According to r²SCAN, against HSE06's band edges, interstitial C in InAlN2 (Pmc21) has a donor ionization energy of 0.20 eV. According to r²SCAN, against HSE06's band edges, Os on the Cu site in ZnCu₂GeTeS₃ (No. 8) has a donor ionization energy of 0.40 eV, an acceptor level position above Ev of 0.73 eV, a deepest defect energy level (above the VBM or below the CBM, whichever is closer) of 0.40 eV, a defect-related photoluminescence (PL) peak energy of 0.44 eV and a classical capture barrier of 0.19 eV.